Compound & Case & Functional & Remark & Result \\
\hline
amorphous In-Ga-Zn oxide (In:Ga:Zn = 3:1:2) & O atom (neighbours Ga at 1.83 Å (which has 4 O), Zn at 2.06 Å (4 O), In at 2.07 Å (5 O); 3.84 Å from the defect) at an O vacancy holding one H (charge -1; as H on metal; the missing O was bonded to 3 In; nearest metals In at 1.9 Å, In at 2.2 Å, In at 2.2 Å, Zn at 3.5 Å and Zn at 3.5 Å) & HSE06 on r2SCAN geometries & such values missed their lab check; a learned potential made the glass; it may ionize in a larger cell; metals trap two of the electrons, and in HSE06 such forms are almost never as stable as charge +1; includes a lasting rearrangement of the glass & ¹⁷O NMR quadrupolar coupling parameter C_Q 4.38 MHz; quadrupolar asymmetry parameter η$_Q$ 0.48 \\
amorphous InZnO_x (In/Zn = 1/2) & O atom (bonded to 2 In and 2 Zn; 3.45 Å from the defect) at interstitial H (charge +1; as a hydroxyl; nearest metals Zn at 2.2 Å, In at 2.5 Å, In at 2.7 Å, Zn at 2.8 Å and Zn at 2.9 Å) & HSE06 on r2SCAN geometries & such values missed their lab check; a learned potential made the glass & ¹⁷O NMR quadrupolar coupling parameter C_Q -2.57 MHz \\